Computed values

| Formula | Symmetry | Case | Method | Remark | f_res,min from the phonon scattering phase shifts, sharp or broad resonance [THz] |
|---|---|---|---|---|---|
| 3C-SiC | No. 216 | Au interstitial, charge state +1 | HSE06 (partly with r2SCAN force constants) + T-matrix | not checked against measurements; the defect's scattering is probably a little low; a charged defect's resonance can depend on the cell's size; from a small supercell, whose images affect the defect strongly | 2.2 |